Computed values

Q: What does CCSD(T)//ωB97X-D3(BJ) give for dissociative electron attachment to gas-phase GeH$_{3}$(SH) forming SH⁻ and GeH$_{3}$ (remark: not checked against measurements)?
A: The reaction threshold energy from thermochemistry at 0 K is 1.04 eV.

Q: What does B2GP-PLYP-D3(BJ)//ωB97X-D3(BJ) give for electron-impact dissociative attachment of GeF$_{2}$I$_{2}$ gas forming GeFI$_{2}$ and F⁻ (remark: not checked against measurements)?
A: The reaction threshold energy from thermochemistry at 0 K is 1.58 eV.

Q: What does ωB97M-V//ωB97X-D3(BJ) give for the gas-phase electron–C$_{2}$F$_{3}$Br collision process yielding the CF$_{2}$CBr⁺ fragment ion, a neutral F atom and 2 free electrons (parent molecule: bromotrifluoroethylene) (remark: a ground state's spin is unsure)?
A: The reaction threshold energy from thermochemistry at 0 K is 14.21 eV.

Q: What does PBE0-D3(BJ)//ωB97X-D3(BJ) give for the gas-phase ion-pair formation e⁻ + FeCp2 → FeCp⁺ + Cp⁻ + e⁻ (remark: not checked against measurements)?
A: The reaction threshold energy from thermochemistry at 0 K is 8.74 eV.

Q: What does ωB97M-V//ωB97X-D3(BJ) give for the gas-phase dissociative ionization e⁻ + Mo(dmae) → Mo + dmae⁺ (rearranged) + 2 e⁻ (dmae: 2-dimethylaminoethoxo) (remark: not checked against measurements)?
A: The reaction threshold energy from thermochemistry at 0 K is 8.14 eV.

Task: estimate the CCSD(T)//ωB97X-D3(BJ) result for electron-impact dissociative attachment of NbOCl$_{3}$ gas forming NbOCl$_{2}$ and Cl⁻ (remark: not checked against measurements; some of this molecule's thresholds have a large triples correction).
Answer: reaction threshold energy from thermochemistry at 0 K 0.94 eV

Task: estimate the CCSD(T)//ωB97X-D3(BJ) result for the gas-phase dissociative electron attachment e⁻ + Zr(OtBu) → Zr + OtBu⁻ (remark: not checked against measurements; an atom's spin-orbit lowering may be too small).
Answer: reaction threshold energy from thermochemistry at 0 K 3.23 eV

Task: estimate the PBE0-D3(BJ)//ωB97X-D3(BJ) result for dissociative electron ionisation of an isolated TiH$_{2}$Cl$_{2}$ molecule giving neutral TiHCl$_{2}$, H⁺ and 2 outgoing electrons (remark: not checked against measurements).
Answer: reaction threshold energy from thermochemistry at 0 K 15.73 eV

Task: estimate the ωB97M-V//ωB97X-D3(BJ) result for the OH⁺ + AsO(OH) + 2e⁻ fragmentation channel of gas-phase AsO(OH)$_{2}$ under electron impact (remark: not checked against measurements).
Answer: reaction threshold energy from thermochemistry at 0 K 14.47 eV

Task: estimate the r2SCAN-D4//ωB97X-D3(BJ) result for the gas-phase dissociative electron attachment e⁻ + TiCl3(OtBu) → TiCl2(OtBu)⁻ + Cl (remark: not checked against measurements).
Answer: reaction threshold energy from thermochemistry at 0 K 3.20 eV

Q: What does r2SCAN-D4//ωB97X-D3(BJ) give for the gas-phase dissociative ionization e⁻ + ReO2Me → ReO2⁺ + CH3 + 2 e⁻ (remark: not checked against measurements; a ground state's spin is unsure)?
A: The reaction threshold energy from thermochemistry at 0 K is 12.46 eV.

Task: estimate the CCSD(T)//ωB97X-D3(BJ) result for the gas-phase dissociative electron attachment e⁻ + WO(OMe) → WO + OCH3⁻ (remark: not checked against measurements; a ground state's spin is unsure).
Answer: reaction threshold energy from thermochemistry at 0 K 2.79 eV

Task: estimate the PBE0-D3(BJ)//ωB97X-D3(BJ) result for the gas-phase dissociative ionization e⁻ + ZnMe(NEt2) → Zn(NEt2) + CH3⁺ + 2 e⁻ (remark: not checked against measurements).
Answer: reaction threshold energy from thermochemistry at 0 K 13.18 eV

Q: What does CCSD(T)//ωB97X-D3(BJ) give for the gas-phase dissociative electron attachment e⁻ + SeH(OMe) → Se(OMe) + H⁻ (remark: not checked against measurements)?
A: The reaction threshold energy from thermochemistry at 0 K is 2.25 eV.

Task: estimate the r2SCAN-D4//ωB97X-D3(BJ) result for gas-phase dissociative attachment (e + Ru(CO)$_{5}$ → CO + Ru(CO)$_{4}$⁻) (remark: not checked against measurements).
Answer: reaction threshold energy from thermochemistry at 0 K -0.63 eV

Q: What does B2GP-PLYP-D3(BJ)//ωB97X-D3(BJ) give for the gas-phase dissociative ionization e⁻ + Si(nPr)Cl2 → SiCl2 + nPr⁺ (rearranged) + 2 e⁻ (remark: not checked against measurements)?
A: The reaction threshold energy from thermochemistry at 0 K is 9.13 eV.

Task: estimate the PBE0-D3(BJ)//ωB97X-D3(BJ) result for the gas-phase dissociative ionization e⁻ + Pd(allyl)(NH2) → Pd(NH2)⁺ + allyl + 2 e⁻ (remark: not checked against measurements).
Answer: reaction threshold energy from thermochemistry at 0 K 10.37 eV

Task: estimate the PBE0-D3(BJ)//ωB97X-D3(BJ) result for the gas-phase dissociative electron attachment e⁻ + HfCl3(OtBu) → HfCl3 + OtBu⁻ (remark: not checked against measurements).
Answer: reaction threshold energy from thermochemistry at 0 K 3.71 eV

Q: What does ωB97M-V//ωB97X-D3(BJ) give for the gas-phase dissociative electron attachment e⁻ + CoCl2 → CoCl + Cl⁻ (remark: not checked against measurements)?
A: The reaction threshold energy from thermochemistry at 0 K is 0.57 eV.

Q: What does B2GP-PLYP-D3(BJ)//ωB97X-D3(BJ) give for the gas-phase dissociative electron attachment e⁻ + IrOI2 → IrI2⁻ + O (remark: not checked against measurements; includes a large, rough spin-orbit shift)?
A: The reaction threshold energy from thermochemistry at 0 K is 1.54 eV.

Task: estimate the r2SCAN-D4//ωB97X-D3(BJ) result for the Mo(CO)3(PF3)⁻ + CO channel of dissociative attachment to Mo(CO)4(PF3) in the gas phase (remark: not checked against measurements).
Answer: reaction threshold energy from thermochemistry at 0 K -0.20 eV

Task: estimate the B2GP-PLYP-D3(BJ)//ωB97X-D3(BJ) result for the gas-phase dissociative electron attachment e⁻ + AlMe(NCO) → Al(NCO)⁻ + CH3 (remark: not checked against measurements).
Answer: reaction threshold energy from thermochemistry at 0 K 1.31 eV

Q: What does B2GP-PLYP-D3(BJ)//ωB97X-D3(BJ) give for the gas-phase ion-pair formation e⁻ + LuCl3 → LuCl2⁺ + Cl⁻ + e⁻ (remark: not checked against measurements)?
A: The reaction threshold energy from thermochemistry at 0 K is 8.63 eV.

Q: What does PBE0-D3(BJ)//ωB97X-D3(BJ) give for the OH⁺ + WO$_{2}$(OH) + 2e⁻ fragmentation channel of gas-phase WO$_{2}$(OH)$_{2}$ under electron impact (remark: not checked against measurements)?
A: The reaction threshold energy from thermochemistry at 0 K is 18.01 eV.

Q: What does CCSD(T)//ωB97X-D3(BJ) give for the Cl⁻ + InCl(PH$_{3}$)⁺ ion-pair channel of gas-phase InCl$_{2}$(PH$_{3}$) under electron impact (remark: not checked against measurements)?
A: The reaction threshold energy from thermochemistry at 0 K is 6.88 eV.

Task: estimate the CCSD(T)//ωB97X-D3(BJ) result for dissociative electron attachment to gas-phase PH$_{2}$(OH) forming OH⁻ and PH$_{2}$ (remark: not checked against measurements).
Answer: reaction threshold energy from thermochemistry at 0 K 1.97 eV

Task: estimate the r2SCAN-D4//ωB97X-D3(BJ) result for the gas-phase dissociative ionization e⁻ + SiMe2(NHSiMe3) → SiMe2 + NHSiMe3⁺ (rearranged) + 2 e⁻ (remark: not checked against measurements).
Answer: reaction threshold energy from thermochemistry at 0 K 9.61 eV

Q: What does B2GP-PLYP-D3(BJ)//ωB97X-D3(BJ) give for the gas-phase dissociative ionization e⁻ + Ru(OH)4 → Ru(OH)3 + OH⁺ + 2 e⁻ (remark: not checked against measurements)?
A: The reaction threshold energy from thermochemistry at 0 K is 15.85 eV.

Q: What does ωB97M-V//ωB97X-D3(BJ) give for the gas-phase dissociative electron attachment e⁻ + GaMeBr2 → GaBr2⁻ + CH3 (remark: not checked against measurements)?
A: The reaction threshold energy from thermochemistry at 0 K is -0.06 eV.

Task: estimate the B2GP-PLYP-D3(BJ)//ωB97X-D3(BJ) result for the gas-phase dissociative electron attachment e⁻ + Hf(OEt)4 → Hf(OEt)3 + OEt⁻ (remark: not checked against measurements).
Answer: reaction threshold energy from thermochemistry at 0 K 3.55 eV

Task: estimate the PBE0-D3(BJ)//ωB97X-D3(BJ) result for the gas-phase dissociative ionization e⁻ + GeCl2I2 → GeClI2⁺ + Cl + 2 e⁻ (remark: not checked against measurements).
Answer: reaction threshold energy from thermochemistry at 0 K 11.39 eV

Task: estimate the B2GP-PLYP-D3(BJ)//ωB97X-D3(BJ) result for the gas-phase dissociative electron attachment e⁻ + ZrMeCl3 → ZrCl3 + CH3⁻ (remark: not checked against measurements).
Answer: reaction threshold energy from thermochemistry at 0 K 3.04 eV